When a (110)-oriented surface of tetragonal TiMoN in I4₁md (slab thickness = 5.9 Å) is calculated with r²SCAN+D3(BJ), the surface energy is 3.4 J/m2.